Task: estimate the DD-PBE0 result for self-trapped holes (a peroxide at charge +2) in amorphous In-Ga-Zn oxide (In:Ga:Zn = 2:3:1) (on atoms within a few Å of an O site at the VBM, initially bonded to Ga (1.86 Å), Zn (1.88 Å) and In (2.06 Å)) (remark: a learned potential made the glass; not checked against measurements, and a related check on crystals missed; a single hole may be bound too weakly; one site in one model; a lower form of another sort isn't counted).
Answer: transition level ε(+/2+) measured down from the CBM 1.68 eV and transition level ε(+/2+) measured from the VBM 1.94 eV

Q: What does DFT-HSE06 give for a-Ga-Zn-O (Ga:Zn = 5:1) containing an O_i defect (site stable as a peroxide ion at charge 0, where one O sits 1.89 Å from Ga and the other 1.93 Å and 1.96 Å from Ga atoms) (remark: a learned potential made the glass; not checked against measurements, and a related check on crystals missed; a single hole may be bound too weakly; one site in one model; a lower form of another sort isn't counted)?
A: The transition level ε(−/0) measured down from the CBM is 0.84 eV, the transition level ε(2−/−) measured down from the CBM is 2.09 eV and the transition level ε(2−/−) measured from the VBM is 1.23 eV.